With MACE-MPA-0 (machine-learned potential), we obtain for Mg3Hg4S5Se2 (R3m, no. 160) an elastic tensor component C44 of 14.13 GPa, a Poisson's ratio (Hill) of 0.347, a longitudinal sound velocity vl (polycrystalline) of 3.621 km/s, an aggregate shear-wave velocity VS of 1.754 km/s and a Debye temperature ΘD from the average sound velocity of 196.5 K.
Calculations on SrSnO3 (Imma, no. 74) (applied [001]–[100] shear of +2.25%) with DFT-r2SCAN yield a lowest optical phonon frequency at Γ (imaginary shown as negative) of 65.04 cm⁻¹, a ⟨ε∞⟩ of 3.969 and a long-wavelength refractive index n∞ averaged over polarisation directions of 1.992.
Calculations on La2AgIn3 (P3m1) with MS1 yield an E_form of -0.62 eV per atom.
With SevenNet-0 (machine-learned potential), we obtain for HfVO4 (I41md) a highest Γ-point phonon frequency of the simulation cell of 735.9 cm⁻¹.